First-principles data

Calculations on Be2FO3Sb [R3] with derived from diffusion Monte Carlo on cohesion (with LDA's fixed nodes) and from the RPA on formation and cohesion (on r2SCAN's orbitals) yield a shortfall of the RPA's cohesive energy of 0.19 eV per atom.
With derived from diffusion Monte Carlo on cohesion (with LDA's fixed nodes) and from the RPA on formation and cohesion (on r2SCAN's orbitals), we obtain for arsenic pentoxide [C2/c] a shortfall of the RPA's cohesive energy of 0.22 eV per atom.
With derived from diffusion Monte Carlo on cohesion (with LDA's fixed nodes) and from the RPA on formation and cohesion (on r2SCAN's orbitals), we obtain for Al3BC4Si [R3m] a shortfall of the RPA's cohesive energy of 0.37 eV per atom.
Calculations on boron subarsenide [Pmna] with derived from diffusion Monte Carlo on cohesion (with LDA's fixed nodes) and from the RPA on formation and cohesion (on r2SCAN's orbitals) yield a shortfall of the RPA's cohesive energy of 0.37 eV per atom.
With derived from diffusion Monte Carlo on cohesion (with LDA's fixed nodes) and from the RPA on formation and cohesion (on r2SCAN's orbitals), we obtain for B2C2Mg [Pbcn] a shortfall of the RPA's cohesive energy of 0.35 eV per atom.
With derived from diffusion Monte Carlo on cohesion (with LDA's fixed nodes) and from the RPA on formation and cohesion (on r2SCAN's orbitals), we obtain for wurtzite-derived Mg2N3Sb a shortfall of the RPA's cohesive energy of 0.17 eV per atom.
With derived from diffusion Monte Carlo on cohesion (with LDA's fixed nodes) and from the RPA on formation and cohesion (on r2SCAN's orbitals), we obtain for AlAsO4 [Cmmm] a shortfall of the RPA's cohesive energy of 0.22 eV per atom.
With derived from diffusion Monte Carlo on cohesion (with LDA's fixed nodes) and from the RPA on formation and cohesion (on r2SCAN's orbitals), we obtain for o-silicon phosphide a shortfall of the RPA's cohesive energy of 0.08 eV per atom.